First-principles data

With DD-PBE0 on r2SCAN geometries, we obtain for an interstitial Ru atom in a-SiC:H with 42% H (q = 0 e, averaged over the simulation cells) (remark: not checked against measurements; the glass is a bond-switching model; an electronic state is unsure) a barrier to migrate 10 Å from its lowest site of 3.71 eV.